Computed values

* interstitial N at the (211) twin boundary in C11b MoSi2, most stable interstitial site, one solute atom per 0.85 nm²: r²SCAN (remark: not checked against measurements) segregation energy relative to an interstitial site in bulk MoSi2 (negative = favourable) -2.26 eV